First-principles data

vdW-DF3-opt2 gives RbKO6 [C2/m] a near-Fermi-level density of states (DOS, window half-width ≈ 0.2 eV) of 1.510 states/eV per atom.
GGA-PBEsol predicts that trigonal YScCSe [P-3m1] has a bulk modulus of 113 GPa.
MACE-MPA-0 (machine-learned potential) predicts that rhombohedral Pd3Se2 [R32] has a shear modulus (VRH average) of 18.85 GPa, a polycrystalline Young's modulus (Hill) of 51.55 GPa, a single-crystal elastic constant C11 of 93.31 GPa, a single-crystal elastic constant C12 of 56.45 GPa, a single-crystal elastic constant C13 of 42.08 GPa and a single-crystal elastic constant C33 of 113.8 GPa.
GGA-PBEsol predicts that tetragonal Ti2ZnPb [P4/mmm] (lattice fixed to that of Ti2ZnGa) has a near-Fermi-level density of states (DOS, window half-width ≈ 0.2 eV) of 0.638 states/eV per atom and an average Fermi velocity of 4.022 10⁵ m/s.
HISS predicts that hexagonal Ru2Si [P-62m] (lattice fixed to that of Co2Si) has a near-Fermi-level density of states (DOS, window half-width ≈ 0.2 eV) of 0.146 states/eV per atom.
r²SCAN predicts that rhombohedral Ir4Cu3 [R3] has a lattice parameter a of 6.999 angstrom, a c lattice constant of 6.548 angstrom, a D_calc of 17.20 g/cm^3, an average distance from each atom to its closest neighbor of 2.616 angstrom, a minimum first-shell distance around Ir of 2.629 angstrom and a largest Ir–ligand distance in the first coordination shell of 2.676 angstrom.
HSE predicts that Ba2VO4 [I4/mmm] (+2% biaxial strain in the (100) plane) (remark: without LO-TO splitting) has a maximum zone-center phonon frequency (no LO-TO splitting) of 576 cm-1.
GGA-PBEsol gives trigonal Ag3CuAl2 [P3m1] a near-Fermi-level density of states (DOS, window half-width ≈ 0.2 eV) of 0.274 states/eV per atom, an isotropically averaged Drude plasma energy of 6.579 eV, an in-plane Drude plasma frequency of 6.300 eV, an ω_p ∥ c of 7.104 eV, a bulk resistivity × MFP, directional mean of 12.03 10⁻¹⁶ Ω m² and a resistivity–mean free path product in the basal plane of 12.51 10⁻¹⁶ Ω m².
GGA-PBEsol gives monoclinic Na3Ag2AuF6 [C2/m] a static k value of 5.8.
rVV10 gives monoclinic MoF3 [C2/m] a computed bandgap energy of 0.69 eV.
HISS+SOC predicts that ZnCd3Te4 [I-42m] has a computed bandgap energy of 1.66 eV.
r²SCAN predicts that trigonal ZnTiTeO6 [P312] has an effective mass of electrons of 0.53 m_0.
r²SCAN predicts that ScTlSe2 [P63/mmc] has a V/N of 26.2 Å^3/atom.
HSE predicts that orthorhombic Mg2Cd2BeSe5 [Imm2] has a transverse sound velocity v_t of the polycrystalline aggregate of 2.140 km/s and a Θ_D (elastic) of 243.6 K.
MACE-MPA-0 (machine-learned potential) gives trigonal TiCuB [P-3m1] a lowest Γ-point phonon frequency excluding acoustic modes (imaginary reported as negative) of 83.17 cm-1.
HSE predicts that monoclinic LiSeAsS [Pm] (remark: without LO-TO splitting) has a maximum zone-center phonon frequency (no LO-TO splitting) of 417 cm-1.
PET-MAD-S 1.6 (machine-learned potential) gives triclinic In2SnS5 [P1] (lattice fixed to that of In2SnSe5) (remark: without LO-TO splitting) a maximum zone-center phonon frequency (no LO-TO splitting) of 364 cm-1.
GFN1-xTB (tight binding) predicts that trigonal Ga6P4AsSb [P3m1] has a V/N of 23.7 Å^3/atom.
HSE predicts that rhombohedral InAlN2 [R3m] has a D_calc of 5.480 g/cm^3, an average distance from each atom to its closest neighbor of 1.967 angstrom, a lattice parameter a of 3.299 angstrom, a c lattice constant of 32.75 angstrom and an average nearest-neighbor distance at the 4-coordinate N site of 2.033 angstrom.
HSE06+BSE gives orthorhombic MgZn3O4 [Pmmm] a n at 589 nm including e–h interaction of 2.124.
r²SCAN predicts that L12 TiRh3 (+3% [111] uniaxial strain, lateral dimensions fixed) has a near-Fermi-level density of states (DOS, window half-width ≈ 0.2 eV) of 0.895 states/eV per atom, an average Fermi velocity of 4.140 10⁵ m/s, a strain energy E_s of 18.02 meV atom⁻¹ and a uniaxial stress σ (positive in tension) of 13.16 GPa.
HSE03 gives trigonal P2Se3 [P-3m1] (lattice fixed to that of As2Se3) a computed bandgap energy of 0.31 eV.
GGA-PBEsol predicts that tetragonal VMo5Al2 [P-4m2] has a near-Fermi-level density of states (DOS, window half-width ≈ 0.2 eV) of 0.344 states/eV per atom, a shear modulus (VRH average) of 127.3 GPa, a polycrystalline Young's modulus (Hill) of 322.5 GPa, a single-crystal elastic constant C11 of 447.8 GPa, a single-crystal elastic constant C12 of 123.0 GPa and a single-crystal elastic constant C13 of 125.4 GPa.
r²SCAN gives CsPbInCl6 [P312] (-1.6% uniaxial strain along [11-20]) a V/N of 37.2 Å^3/atom.
DFT-LDA predicts that trigonal AlPSiSe [P3m1] has a hole effective mass (harmonic mean over directions) of 0.406 m_0.
rMS-RPBEl predicts that orthorhombic In7N3As3Sb [Imm2] has a near-Fermi-level density of states (DOS, window half-width ≈ 0.4 eV) of 0.147 states/eV per atom.
DFT-LDA gives InGaPAs [Pmm2] (-3.6% uniaxial strain along [001], other dimensions held) a strain energy E_s of 10.80 meV atom⁻¹ and a uniaxial stress σ (positive in tension) of -4.096 GPa.
SOGGA gives trigonal Hg2Be4S3Se3 [P3m1] (remark: without LO-TO splitting) a maximum zone-center phonon frequency (no LO-TO splitting) of 639 cm-1.
MACE-MPA-0 (machine-learned potential) gives hexagonal LaGaGe [P6/mmm] a formation energy from the elements of -0.73 eV/atom.
GGA-PBEsol gives Ta3AgAu2 [C2/m] a bulk modulus of 206 GPa.
GGA-PBEsol predicts that rhombohedral MgZn3S3Se [R3m] has a computed E_g (direct) of 1.621 eV.
GGA-PBEsol predicts that PbGe3Te8 [P422] has a formation energy from the elements of 0.01 eV/atom.